When rhombohedral VMgKO₄ (R3̄) is calculated with HSE06 hybrid DFT, the calculated E_g is 5.44 eV.
When monoclinic Fe₃CaF₉ (P2₁/m) is calculated with r²SCAN+U, the calculated E_g is 1.01 eV.
We ran HSE06 hybrid DFT on monoclinic TcTlH₂Cl₈ (C2/m) and found that its calculated E_g is 0.67 eV.
When tetragonal Nb₂EuRb₂O₇ (I4/mmm) is calculated with HSE06 hybrid DFT, the calculated E_g is 0.08 eV.
When monoclinic YDy₂Rb₃S₆ (C2/m) is calculated with HSE06 hybrid DFT (remark: 4f levels left out), the calculated E_g is 3.22 eV.
When FeRuIrAl (F-43m) is calculated with r2SCAN meta-GGA, the calculated E_g is 0.00 eV.
When CaCdUF8 (I-4m2) is calculated with HSE06 hybrid DFT, the calculated E_g is 3.43 eV.
When monoclinic AlSbTe₃ (P2₁/m) is calculated with r²SCAN+rVV10, the calculated E_g is 0.07 eV.
We ran r²SCAN+U on monoclinic Ce₂BrCl₅ (Pm) and found that its calculated E_g is 1.93 eV.
When trigonal HfAgKCl₆ (P3̄1c) is calculated with r²SCAN+rVV10, the calculated E_g is 3.29 eV.
When monoclinic HfCu₂Te₂Se (C2/m) is calculated with r2SCAN meta-GGA, the calculated E_g is 0.13 eV.
When orthorhombic Pu₂CoCuO₈ (Cmmm) is calculated with HSE06 hybrid DFT, the calculated E_g is 1.82 eV.
When trigonal NbTaMgBa₃O₉ (P3m1) is calculated with HSE06 hybrid DFT, the calculated E_g is 4.52 eV.
When monoclinic Ga₂CuSc₂ (C2/m) is calculated with r2SCAN meta-GGA, the calculated E_g is 0.00 eV.
We ran r²SCAN+rVV10 on Np2BrCl8 (C2/m) and found that its calculated E_g is 0.00 eV.
We ran HSE06 hybrid DFT on trigonal TcRbCsI₆ (P312) and found that its calculated E_g is 2.16 eV.